Simulation summary

interstitial H near the a-Al2O3/a-InGaZnO4 interface, 1.7 Å from interface 1 in a-InGaZnO4, bonded to 1 O for q = +1 and to 1 Ga + 1 In for q = -1
functional: HSE06
remark: one site in one model; shallow levels aren't counted
stable charge state across the a-InGaZnO4 band gap: 1 e

V_O with added Cl near the a-SiO2/a-InGaZnO4 interface (model 2), 1.2 Å deep in a-InGaZnO4, measured from interface 1
functional: HSE06
remark: one site in one model; shallow levels aren't counted
stable charge state across the a-InGaZnO4 band gap: 1 e